Cu3Au-type Ni3Sn, W_{Sn}, substitution level 1/8; HISS; density of states within about 0.4 eV of the Fermi level: 0.259 states/eV per atom
Sc2Ag3 (space group I4/mmm); r2SCAN+SOC; density of states within about 0.4 eV of the Fermi level: 0.634 states/eV per atom
InBi4Se7 (space group P-3m1), In_{i} (q = 0), 36-atom host supercell; DFT-LDA; density of states within about 0.4 eV of the Fermi level: 0.265 states/eV per atom
Cu4In3Sn3Bi2 (space group Cm); r2SCAN meta-GGA; density of states within about 0.4 eV of the Fermi level: 0.359 states/eV per atom
Y8C4Bi (space group C2/m), V_{Y} (q = 0) (site 4 of 4), 26-atom host supercell; DFT-LDA; density of states within about 0.4 eV of the Fermi level: 0.664 states/eV per atom
Sc4AsS2 (space group P21/m); HSE06 hybrid DFT; density of states within about 0.4 eV of the Fermi level: 0.421 states/eV per atom
Ir2Si (space group Pnma), Cu substituting for Si, 12.5% Cu; r2SCAN meta-GGA; density of states within about 0.4 eV of the Fermi level: 0.493 states/eV per atom
Sc2MnGe2 (space group P4/mbm); r2SCAN+rVV10 (remark: not the ground state); density of states within about 0.4 eV of the Fermi level: 0.552 states/eV per atom; spin polarisation near the Fermi level: -14.36 %; largest spin moment on one atom: 3.888 μB
CoCuAl3 (space group R3m); HSE12; density of states within about 0.4 eV of the Fermi level: 0.268 states/eV per atom; spin polarisation near the Fermi level: -15.98 %; largest spin moment on one atom: 1.921 μB
Ag9Zn2Ga (space group P4/mmm); r2SCAN-L; density of states within about 0.4 eV of the Fermi level: 0.293 states/eV per atom
TaNbMoWSe8 (space group Pm); r2SCAN+D3(BJ) (remark: doubtful: the cells may differ in a second way, such as a distortion that only some of them made, so their differences needn't come from the stated change); density of states within about 0.4 eV of the Fermi level: 0.355 states/eV per atom; energy of mixing from Nb2MoWSe8 and Ta2MoWSe8 in the Pm structure: -1.483 meV/atom
TiTa4Mo5 (space group P4/mmm), Hf_{Ti}, substitution level 1/4; OFR2; density of states within about 0.4 eV of the Fermi level: 0.970 states/eV per atom
CoPt4Ni2Cu (space group P4mm), Pd_{Ni} (site 2 of 2), x_Pd = 5.56%; DFT (PBEsol); density of states within about 0.4 eV of the Fermi level: 1.214 states/eV per atom; spin polarisation near the Fermi level: -34.67 %; net spin moment of the cell: 41.27 μB; largest spin moment on one atom: 1.965 μB
Hf3Zr2VN6 (space group P4mm), neutral N vacancy (site 4 of 6), 48-atom cell; r2SCAN meta-GGA (remark: not the ground state); density of states within about 0.4 eV of the Fermi level: 0.344 states/eV per atom; spin polarisation near the Fermi level: 16.70 %; largest spin moment on one atom: 1.951 μB
NbSi4C5 (space group I-4m2), Si_{Nb} (q = 0), 50-atom host supercell; DFT (PBEsol) (remark: doubtful: the cells may differ in a second way, such as a distortion that only some of them made, so their differences needn't come from the stated change); density of states within about 0.4 eV of the Fermi level: 0.171 states/eV per atom
C15 NbCr2 (space group Fd-3m), Cd_{Nb}, substitution level 1/8; TM; density of states within about 0.4 eV of the Fermi level: 0.879 states/eV per atom
Mg3Zn8Sn (space group P3m1), Zn_{Mg} (q = 0) (next to 3 Mg, 1 Sn and 12 Zn), 36-atom host supercell; DFT-LDA; density of states within about 0.4 eV of the Fermi level: 0.288 states/eV per atom
Hf3Cr3As2P (space group P-6); r2SCAN+rVV10; density of states within about 0.4 eV of the Fermi level: 0.711 states/eV per atom; energy of mixing from HfCrP and HfCrAs in the P-62m structure: 13.81 meV/atom
La2Pt3NiAl4 (space group P-4m2); HSE12s; density of states within about 0.4 eV of the Fermi level: 0.597 states/eV per atom
Ti2Ta5 (space group I4/mmm), V_{Ta} (q = 0) (next to 8 Ta), 35-atom host supercell; HISS; density of states within about 0.4 eV of the Fermi level: 0.974 states/eV per atom
LaYSbO2 (space group I4mm), B_{i} (q = 0), 25-atom host supercell; MVS; density of states within about 0.4 eV of the Fermi level: 0.031 states/eV per atom
Pd3Bi2S2 (space group I2_13), Pd_{Bi} (q = 0), 28-atom host supercell; DFT (PBEsol); density of states within about 0.4 eV of the Fermi level: 0.338 states/eV per atom
ordered Hf1.5Ti0.5Pd (space group P4mm); vdW-DF; density of states within about 0.4 eV of the Fermi level: 0.702 states/eV per atom
Mg2Pd2Ag3Au9 (space group C2); DFT (PBEsol); density of states within about 0.4 eV of the Fermi level: 0.335 states/eV per atom; energy of mixing from MgPdAu6 and MgPdAg6 in the I4/mmm structure: -10.39 meV/atom